Mg2Ag3O3 (space group R-3m)
functional: r²SCAN
mean atomic volume: 12.1 Å³/atom

AgIn5S8 (space group F-43m), temperature: 300
functional: derived from AMSET without the carriers' screening of phonons (r2SCAN's bands fitted to HSE06's, with spin-orbit coupling), and from the phonons' Boltzmann equation (r2SCAN)
peak p-type ZT at 600 K with the lattice thermal conductivity scaled from 300 K: 0.49

Cu3K5O4 (space group P-1)
functional: r2SCAN+U, harmonic
r2SCAN+U frequency of the lowest zone-center optical mode (imaginary reported as negative): 29 1/cm
max. phonon frequency at q = 0 (r2SCAN+U, without NAC): 624 1/cm
minimum phonon frequency over cell-doubling q-points calculated with r2SCAN+U (negative values indicate imaginary modes): 15 1/cm
frequency of the most unstable phonon mode from r²SCAN+U (negative, or 0 if all modes are stable): 0 1/cm
maximum phonon frequency ω_max calculated with r²SCAN+U: 655 1/cm
⟨ωph⟩ (r2SCAN+U): 217 1/cm

W4Ta2Er4TlRbO24 (space group P2_1)
functional: PBE0
enthalpy of formation: -2.76 eV atom⁻¹

D011 nickel trialuminide
functional: r²SCAN
B0: 126 GPa

In8Cu9Eu2 (space group R-3m)
functional: r²SCAN
shear modulus of elasticity: 42 GPa
Young's modulus E: 109 GPa

B2 MnV
functional: r²SCAN
ρ: 6.68 g/cm^3
decomposition energy (negative if stable): -57 meV per atom
cohesion energy: 4.17 eV atom⁻¹
density of states at the Fermi energy: 0.62 per eV per atom

Nd3SrTe4 (space group Pm-3m), wavelength: 633, thickness: 10
functional: PBEsol, from the optical spectrum
plasma frequency of the conduction electrons: 4.89 eV

GaTlCs6Sb4 (space group P2_1/m)
functional: r²SCAN
enthalpy of formation: -0.53 eV atom⁻¹

Bi3ScBa3 (space group C2/m)
functional: r2SCANh
computed band gap Eg: 1.41 eV

NaKSb2Se2S2 (space group P1)
functional: r2SCAN+rVV10
B0: 18 GPa

ScSiSe3 (space group R-3)
functional: HSE06
computed band gap Eg: 2.03 eV